DFT results

formula; system; functional; remark; result
reactant complex of the gas-phase abstraction Ru(EtCp)2 + F → Ru(cyclo[C(CHCH3)CHCHCHCH])(EtCp) + HF; 2S+1 = 2; ωB97X-D3(BJ); -; "entropy at 298 K and 1 bar relative to the separated reactants -112.3 J/(mol K); Ru-F distance (additional bond between the two reactants) 2.26 Å; Ru-F Mayer bond order (additional bond between the two reactants) 0.43; total Hirshfeld charge on the first reactant's atoms 0.40 e; net spin population on the first reactant's atoms 0.80"
amorphous Si3N4 terminated with 4.3 F atoms and 4.3 NH groups per nm²; etch step (*N)3SiF + Cl(g) → (*N)2SiClF + *N• (Cl• breaking the Si-N back bond, from the Si side), initial Si coordination: F at 1.58, N at 1.73, N at 1.77, N at 1.80 Å, bond broken: 1.80 Å, lateral cell area 1.16 nm²; rev-vdW-DF2//r2SCAN+rVV10; "not checked against measurements; one patch of a glass that a learned potential made; one site of one small amorphous model; the surface is metastable, as it has a lower form; without the halogen atom's spin-orbit coupling"; adsorption energy before reaction (negative if bound) -0.63 eV
polar Pca2_1 HfO2(001) slab between the (110) faces of two tungsten electrodes shorted together; 8-cation-plane slab, bcc W in-plane strained to the film, sharp interfaces, single domain, polarization measured from the cubic fluorite phase, top interface carrying 1/2 fewer O and 1/2 extra N per outermost cation, P toward the top interface; TASK on r2SCAN+rVV10 geometries; not checked against measurements; out-of-plane electric field in the film (negative if it opposes the polarization) -2.2 MV/cm
a-In–Ga–Zn–O with cation ratio In:Ga:Zn = 1:3:6; "O atom (bonded to 2 Ga and 1 Zn; 2.46 Å from the defect) at an O vacancy holding two H (charge 0; as two H on metals; the missing O was bonded to 1 Ga and 3 Zn; nearest metals Ga at 1.6 Å, Zn at 2.1 Å, Zn at 2.2 Å, Zn at 2.7 Å and Zn at 3.4 Å)"; r2SCAN; "not checked against measurements; a learned potential made the glass; with the core hole its sign may differ"; "initial-state O 1s binding-energy shift (relative to its element's mean in the defect-free film) -0.25 eV; initial-state O 1s binding-energy shift (relative to the same atom without the defect) -0.06 eV"
near-interface V_Al in a pseudomorphic Al0.25Ga0.75N/GaN(0001) heterostructure; Al0.25Ga0.75N side of interface 2, which is the N-polar (000-1) face of GaN, 6.1 Å in, 4 N nearest neighbours; HSE06; "one site in one model; one charge is only metastable; the defect moves or rebonds away from this site; this method missed its lab check"; "transition level above valence band of GaN (+4/+3) -0.04 eV; transition level below conduction band of GaN (+4/+3) 3.25 eV; transition level above valence band of Al0.25Ga0.75N (+4/+3) 0.23 eV; transition level below conduction band of Al0.25Ga0.75N (+4/+3) 3.49 eV"
zinc blende AlN co-doped with 16.7% Sr and 16.7% Ti on the cation sites; fully relaxed, single Al32Sr8Ti8N48 SQS; r2SCAN+rVV10; -; "effective coordination number of Al 3.9; mean bond length of Al 1.909 Å; effective coordination number of Ti 4.0; mean bond length of Ti 1.942 Å; effective coordination number of Sr 4.0; mean bond length of Sr 2.408 Å"
the product complex of the gas-phase ligand exchange SiH2I2 + Al(N(CH3)2)3 → SiH2IN(CH3)2 + Al(N(CH3)2)2I; singlet; PW6B95-D3(BJ)//ωB97X-D3(BJ); not checked against measurements; enthalpy at 298 K relative to the separated reactants -178.7 kJ/mol
zinc-blende ZnS(110), with one H2S for each top Zn, a third of them split into SH and H; band of the free S-H stretch of hydrogen-bonded SH2 bonded to Zn (one mode per cell) at the reacting site before the step S-H* + HfCl4 → S-HfCl3* + HCl, 1.2 nm² cell; r2SCAN+rVV10; not checked against measurements; infrared intensity (per cell, field normal to the surface) 0.0 km/mol
gas-phase reaction MoF5(NiPr2)⁻ → MoF5⁻ + NiPr2; -; ωB97M-V//ωB97X-D3(BJ); not checked against measurements; dissociation energy at 0 K 2.02 eV
polar orthorhombic HfO2(001) thin film (space group Pca2_1) with silicon-terminated WSi2(001) top and bottom electrodes shorted together; 8 cation planes thick, tetragonal WSi2 strained to fit the film, abrupt single-domain model, polarization counted from cubic fluorite, polarized from bottom to top, with one O moved from the film's outermost layer into the electrode at the top interface, one per 52 Å², neutral cell; PBEsol on r2SCAN+rVV10 geometries; the same calculation in r2SCAN+rVV10 missed its lab check; energy to move that O into the electrode 4.18 eV
gas-phase dissociative electron attachment e⁻ + AlMe3(PH3) → AlMe2(PH3)⁻ (as loosely held pieces) + CH3; -; ωB97M-V//ωB97X-D3(BJ); not checked against measurements; thermochemical threshold energy at 0 K 2.95 eV
V_N–H complex near the SiO2/GaN(1-100) interface; 0.5 Å deep in GaN, measured from interface 1; HSE06; "one site in one model; not checked against measurements"; binding energy (positive if bound) relative to a free H atom (Fermi level at the CBM of GaN) 2.26 eV